zinc-blende GaP [F-43m], N on P's site next to O on P's site, charge -1, C1 symmetry
functional: HSE06 at r²SCAN's lattice
remark: the cell may be too small
average O–Ga bond length (2 bonds of the defect O, 64-site supercell, single k-point): 1.931 angstrom
average N–Ga bond length (4 bonds of the defect N, 64-site supercell, single k-point): 2.043 angstrom